Computed values

crystal & symmetry & functional & result \\
\hline
Al2(CN2)3 & R-3c & Boltzmann equation in r2SCAN & proportion of κ$_{L}$ due to wave-like phonon tunnelling at 300 K (Boltzmann equation, r2SCAN) 4.76 %; max-to-min anisotropy ratio of the phonon thermal conductivity at 300 K from r²SCAN BTE calculations 1.50; κ$_{lat}$ along the lowest-conductivity axis (T = 300 K, BTE, r²SCAN) 12.59 W/mK; mean phonon Γ/ω (r2SCAN, 300 K) 1.1 %; r2SCAN direction-averaged lattice thermal conductivity κ$_{L}$ at 300 K 14.68 W/mK \\
spinel ZnSc$_{2}$O$_{4}$ & - & Boltzmann equation in r2SCAN+rVV10 & proportion of κ$_{L}$ due to wave-like phonon tunnelling at 300 K (Boltzmann equation, r2SCAN) 3.00 %; max-to-min anisotropy ratio of the phonon thermal conductivity at 300 K from r²SCAN BTE calculations 1.00; κ$_{lat}$ along the lowest-conductivity axis (T = 300 K, BTE, r²SCAN) 16.73 W/mK; mean relative spectral width of the phonon modes at 300 K from Boltzmann transport theory at the r²SCAN level 1.70 %; average lattice thermal conductivity at 300 K from the Boltzmann transport equation with r2SCAN 16.73 W/mK \\
Ca$_{2}$ZnO$_{3}$ & #36 & Boltzmann equation in r2SCAN & proportion of κ$_{L}$ due to wave-like phonon tunnelling at 300 K (Boltzmann equation, r2SCAN) 3.22 %; lattice thermal conductivity anisotropy κ$_{max}$/κ$_{min}$ at 300 K (r2SCAN) 2.28; κ$_{lat}$ along the lowest-conductivity axis (T = 300 K, r²SCAN) 7.70 W/mK; mean phonon Γ/ω (r2SCAN, 300 K) 2.1 %; average lattice thermal conductivity at 300 K from the Boltzmann transport equation with r2SCAN 11.33 W/mK \\
HgZn$_{2}$Te$_{3}$ & #9 & Boltzmann equation in r2SCAN+rVV10 & proportion of κ$_{L}$ due to wave-like phonon tunnelling at 300 K (Boltzmann equation, r2SCAN) 6.01 %; max-to-min anisotropy ratio of the phonon thermal conductivity at 300 K from r²SCAN BTE calculations 1.28; κ$_{lat}$ along the lowest-conductivity axis (T = 300 K, BTE, r²SCAN) 1.46 W/mK; mean relative spectral width of the phonon modes at 300 K from Boltzmann transport theory at the r²SCAN level 2.42 %; average lattice thermal conductivity at 300 K from the Boltzmann transport equation with r2SCAN 1.69 W/mK \\
ordered Mg$_{0.25}$Cd$_{0.75}$Te & #38 & Boltzmann equation in r2SCAN+rVV10 & proportion of κ$_{L}$ due to wave-like phonon tunnelling at 300 K (Boltzmann equation, r2SCAN) 2.00 %; max-to-min anisotropy ratio of the phonon thermal conductivity at 300 K from r²SCAN BTE calculations 1.12; κ$_{lat}$ along the lowest-conductivity axis (T = 300 K, BTE, r²SCAN) 3.69 W/mK; mean relative spectral width of the phonon modes at 300 K from Boltzmann transport theory at the r²SCAN level 1.90 %; isotropically averaged lattice contribution to the thermal conductivity at 300 K (vdW-corrected r2SCAN) 3.92 W/mK \\
Li$_{4}$Sr$_{2}$MgSi$_{2}$N$_{6}$ & #12 & Boltzmann equation in r2SCAN & proportion of κ$_{L}$ due to wave-like phonon tunnelling at 300 K (Boltzmann equation, r2SCAN) 17.00 %; max-to-min anisotropy ratio of the phonon thermal conductivity at 300 K from r²SCAN BTE calculations 1.66; κ$_{lat}$ along the lowest-conductivity axis (T = 300 K, BTE, r²SCAN) 2.24 W/mK; mean phonon Γ/ω (r2SCAN, 300 K) 4.8 %; r2SCAN direction-averaged lattice thermal conductivity κ$_{L}$ at 300 K 2.75 W/mK \\
KGe & #142 & Boltzmann equation in r2SCAN & proportion of κ$_{L}$ due to wave-like phonon tunnelling at 300 K (Boltzmann equation, r2SCAN) 35.53 %; max-to-min anisotropy ratio of the phonon thermal conductivity at 300 K from r²SCAN BTE calculations 1.09; κ$_{lat}$ along the lowest-conductivity axis (T = 300 K, BTE, r²SCAN) 0.42 W/mK; mean relative spectral width of the phonon modes at 300 K from Boltzmann transport theory at the r²SCAN level 4.90 %; average lattice thermal conductivity at 300 K from the Boltzmann transport equation with r2SCAN 0.44 W/mK \\
chalcopyrite BeSiAs$_{2}$ & #122 & Boltzmann equation in r2SCAN+rVV10 & proportion of κ$_{L}$ due to wave-like phonon tunnelling at 300 K (Boltzmann equation, r2SCAN) 0.34 %; max-to-min anisotropy ratio of the phonon thermal conductivity at 300 K from r²SCAN BTE calculations 1.02; κ$_{lat}$ along the lowest-conductivity axis (T = 300 K, BTE, r²SCAN) 126.28 W/mK; mean relative spectral width of the phonon modes at 300 K from Boltzmann transport theory at the r²SCAN level 0.20 %; isotropically averaged lattice contribution to the thermal conductivity at 300 K (vdW-corrected r2SCAN) 127.09 W/mK \\
zincblende Ge$_{0.5}$Si$_{0.5}$ & - & Boltzmann equation in r2SCAN & proportion of κ$_{L}$ due to wave-like phonon tunnelling at 300 K (Boltzmann equation, r2SCAN) 0.22 %; max-to-min anisotropy ratio of the phonon thermal conductivity at 300 K from r²SCAN BTE calculations 1.00; κ$_{lat}$ along the lowest-conductivity axis (T = 300 K, BTE, r²SCAN) 135.01 W/mK; mean relative spectral width of the phonon modes at 300 K from Boltzmann transport theory at the r²SCAN level 0.16 %; r2SCAN direction-averaged lattice thermal conductivity κ$_{L}$ at 300 K 135.01 W/mK \\
Ge$_{3}$Te$_{4}$ & #166 & Boltzmann equation in r2SCAN+rVV10 & proportion of κ$_{L}$ due to wave-like phonon tunnelling at 300 K (Boltzmann equation, r2SCAN) 8.85 %; mean fractional phonon linewidth ⟨Γ/ω⟩ at T = 300 K from vdW-corrected r²SCAN 2.6 % \\
ordered MgGe$_{0.5}$Si$_{0.5}$As$_{2}$ & #82 & Boltzmann equation in r2SCAN & proportion of κ$_{L}$ due to wave-like phonon tunnelling at 300 K (Boltzmann equation, r2SCAN) 0.38 %; max-to-min anisotropy ratio of the phonon thermal conductivity at 300 K from r²SCAN BTE calculations 1.07; κ$_{lat}$ along the lowest-conductivity axis (T = 300 K, BTE, r²SCAN) 16.69 W/mK; mean relative spectral width of the phonon modes at 300 K from Boltzmann transport theory at the r²SCAN level 0.59 %; r2SCAN direction-averaged lattice thermal conductivity κ$_{L}$ at 300 K 17.1 W/mK \\
AlSiTe & R-3m & Boltzmann equation in r2SCAN+rVV10 & proportion of κ$_{L}$ due to wave-like phonon tunnelling at 300 K (Boltzmann equation, r2SCAN) 0.20 %; max-to-min anisotropy ratio of the phonon thermal conductivity at 300 K from r²SCAN BTE calculations 14.33; κ$_{lat}$ along the lowest-conductivity axis (T = 300 K, BTE, r²SCAN) 2.20 W/mK; mean relative spectral width of the phonon modes at 300 K from Boltzmann transport theory at the r²SCAN level 0.48 %; isotropically averaged lattice contribution to the thermal conductivity at 300 K (vdW-corrected r2SCAN) 21.7 W/mK \\